When the reaction O-H* + InMe3 → O-InMe2* + CH4 (first ligand exchange) on Si(100)-2×1 surface with one OH and one H per dimer and all OH groups aligned on one side of the row (simulation box cross-sectional area: 1.18 nm2) is calculated with r2SCAN+rVV10 (remark: its k-points omit Γ, so the gap may be too wide), the E_HOMO − E_vac of the slab before the reaction step is -4.94 eV, the slab ε_LUMO referenced to the vacuum level (before reaction) is -3.39 eV and the slab HOMO energy vs. vacuum after reaction (any gas-phase product removed) is -4.66 eV.
When the etch step (*N)2Si(OH)2 + H2O(g) → (*N)Si(OH)3 + *NH (H2O breaking the Si-N back bond; once the site has reacted with 1 H2O) on amorphous Si3N4 with 4.3 NH2 and 4.3 NH per nm² (at the Si that starts bonded to O at 1.63, O at 1.66, N at 1.75 and N at 1.79 Å, whose 1.75 Å bond breaks, 1.16 nm² cell) is calculated with r2SCAN+rVV10 (remark: one patch of a glass that a learned potential made; one site of one small amorphous model; the surface is metastable, as it has a lower form), the E_HOMO − E_vac of the slab before reaction is -4.94 eV, the position of the slab's lowest empty level prior to reaction, with the vacuum level set to zero is -1.01 eV, the change in the slab's outward dipole per simulation cell on going from the unreacted surface to the saddle point is -0.07 e Å and the Hirshfeld charge of the reacting Si in the TS is 0.51 e.
We ran r2SCAN+rVV10 on the etch step HBr(g) → Br (on 2 Zr) + H (on 1 O) (HBr splitting its H-Br bond, starting over Zr and O) on pristine (001) facet of monoclinic-phase ZrO₂ (simulation box with 1.07 nm² in-plane area) (remark: the surface is metastable, as it has a lower form) and found that its E_HOMO − E_vac of the slab before reaction is -7.34 eV, its position of the slab's lowest empty level prior to reaction, with the vacuum level set to zero is -3.37 eV and its dipole change Δμ per cell along the outward surface normal (adsorbed-product state minus starting surface) is -0.10 e Å.
When the etch step (*Si)GeH3 → *SiH + GeH2(g) (GeH2 leaving; once the site has reacted with 2 H2) on Si0.5Ge0.5(100)-(2×1), with one H on each dimer atom (at the Ge that starts bonded to H at 1.53, H at 1.53, H at 1.54 and Si at 2.39 Å, whose 1.53 Å bond breaks, whose 2.39 Å bond breaks, 1.22 nm² cell) is calculated with r2SCAN+rVV10 (remark: its k-points omit Γ, so the gap may be too wide; may include the relief of strain in an etched pit; one random arrangement of the alloy), the slab HOMO energy vs. vacuum after reaction, with any gas-phase product removed is -5.07 eV and the bottom of the slab's unoccupied states relative to vacuum at the end of the step, with any evolved gas removed is -3.26 eV.
When Cl-modified α-quartz SiO₂(0001) with Cl in place of 0.7 OH per nm², on a surface of 9.7 geminal silanols per nm² (periodic surface cell, 1.44 nm² in area) is calculated with r2SCAN+rVV10, the E_VBM − E_vac of the slab is -8.18 eV and the absolute conduction band edge energy of the slab (vacuum scale) is -1.89 eV.
We ran r2SCAN+rVV10 on the reaction O-H* + InCl3 → O-InCl2* + HCl (first ligand exchange) on amorphous InGaZnO₄ with 6.9 × 10¹⁴ OH groups/cm² (simulation box cross-sectional area: 1.16 nm2) (remark: one patch of a glass that a learned potential made) and found that its slab HOMO energy vs. vacuum after reaction (any gas-phase product removed) is -6.51 eV, its position of the reacted slab's lowest empty electronic state relative to E_vac after release of any product gas is -4.68 eV and its change in outward dipole moment per cell from the pre-reaction to the post-reaction surface (any gaseous product removed) is -0.45 e Å.
We ran r2SCAN+rVV10 on the etch step CH2F2(g) → CH2F (on 1 N) + F (on 1 Ga) (CH2F2 breaking its C-F bond) on clean GaN(101̄0) (simulation box with 0.99 nm² in-plane area) and found that its E_HOMO − E_vac of the slab before reaction is -5.88 eV, its position of the slab's lowest empty level prior to reaction, with the vacuum level set to zero is -3.96 eV and its change in the slab's outward dipole per simulation cell on going from the unreacted surface to the saddle point is 0.16 e Å.
When the etch step *Al + *OH + HF(g) + HF(g) → *Al-F + HF(g) + H2O(g) (HF turning OH into H2O, with a second HF as the proton's relay) on AlN(0001) surface with three quarters of its outermost Al atoms capped by OH and the remainder by H₂O (simulation box with 1.00 nm² in-plane area) is calculated with r2SCAN+rVV10 (remark: one edge is a state of the slab's back; other bonds change too; the polar slab has an unscreened field; the surface is metastable, as it has a lower form), the slab HOMO energy vs. vacuum after reaction, with any gas-phase product removed is -6.93 eV and the bottom of the slab's unoccupied states relative to vacuum at the end of the step, with any evolved gas removed is -3.57 eV.
We ran r2SCAN+rVV10 on NiCl₂(101̄4) with an extra NiCl₂ formula unit (periodic surface cell, 1.44 nm² in area) and found that its E_VBM − E_vac of the slab is -7.18 eV and its absolute conduction band edge energy of the slab (vacuum scale) is -5.65 eV.
We ran r2SCAN+rVV10 on α-AlF₃(011̄2) carrying one AlF₃ adspecies (periodic surface cell, 1.92 nm² in area) and found that its E_VBM − E_vac of the slab is -9.94 eV and its absolute conduction band edge energy of the slab (vacuum scale) is -3.27 eV.
When a neutral N atom on Si's site in H-covered 4H-SiC(0001) (0.98 nm² cell) is calculated with r2SCAN+rVV10 (remark: includes a rearrangement of the surface; its k-points omit Γ, so the gap may be too wide; the dopant has lost some of that site's bonds), the highest occupied level of the slab (with N in the fifth atomic layer, relative to vacuum) is -5.14 eV and the lowest unoccupied level of the slab (with N in the fifth atomic layer, relative to vacuum) is -4.02 eV.
When the reaction InMe3 → InMe2* + Me* (dissociative adsorption) on bare α-Al2O3(0001) (simulation box cross-sectional area: 1.37 nm2) is calculated with r2SCAN+rVV10, the E_HOMO − E_vac of the slab before the reaction step is -6.70 eV and the slab ε_LUMO referenced to the vacuum level (before reaction) is -1.34 eV.
We ran r2SCAN+rVV10 on fluorinated monoclinic HfO₂(001) carrying 7.6 μ-F per nm², after 1.9 HF per nm² have adsorbed (periodic surface cell, 1.05 nm² in area) (remark: the starting surface has a lower form) and found that its E_VBM − E_vac of the slab is -8.26 eV and its absolute conduction band edge energy of the slab (vacuum scale) is -3.54 eV.
When TiO₂(101) (anatase, initially bare) after HF adsorption to a surface coverage of 2.6 per square nanometer (periodic surface cell, 1.16 nm² in area) is calculated with HSE06//r2SCAN+rVV10, the E_VBM − E_vac of the slab is -8.56 eV and the absolute conduction band edge energy of the slab (vacuum scale) is -4.67 eV.
We ran r2SCAN+rVV10 on the etch step (*Ge)3GeH + H2O(g) + H2O(g) → (*Ge)2GeH(OH) + *GeH + H2O(g) (H2O breaking the Ge-Ge back bond, with a second H2O as the proton's relay) on (111) surface of germanium with every outermost atom terminated by a single hydrogen atom (simulation box with 1.25 nm² in-plane area) (remark: its k-points omit Γ, so the gap may be too wide) and found that its E_HOMO − E_vac of the slab before reaction is -4.69 eV, its position of the slab's lowest empty level prior to reaction, with the vacuum level set to zero is -3.21 eV and its slab HOMO energy vs. vacuum after reaction, with any gas-phase product removed is -4.56 eV.
When diamond (100) surface, initially bare with (2×1) symmetric dimers, with 15.8 × 10¹⁴ F atoms/cm² adsorbed (periodic surface cell, 1.01 nm² in area) is calculated with HSE06//r2SCAN+rVV10 (remark: r2SCAN+rVV10 missed its lab check on level shifts; r2SCAN+rVV10's magnetism here may be an artefact), the E_VBM − E_vac of the slab is -9.03 eV and the absolute conduction band edge energy of the slab (vacuum scale) is -4.96 eV.
We ran r2SCAN+rVV10 on the etch step F2(g) → F (near the surface, with no covalent bond to it) + F (on 1 B) (F2 breaking its F-F bond) on monolayer h-BN (1.35 nm² cell) and found that its E_HOMO − E_vac of the slab before reaction is -6.42 eV, its position of the slab's lowest empty level prior to reaction, with the vacuum level set to zero is -0.83 eV and its change in the slab's outward dipole per simulation cell on going from the unreacted surface to the saddle point is -0.65 e Å.
When a full inhibitor layer of bis(dimethylamino)dimethylsilane (bound by SiMe2(NMe2)2 + H* → SiC4H12N* + C2H7N) on amorphous Ta2O5 with 4.7 OH per nm² (1.27 nm² cell, 3.1 molecules per nm²) is calculated with r2SCAN+rVV10 (remark: one patch of a glass that a learned potential made; the slab has a lower form), the highest occupied state of the slab referenced to the vacuum level is -4.62 eV and the lowest unoccupied state of the slab, referenced to vacuum is -2.38 eV.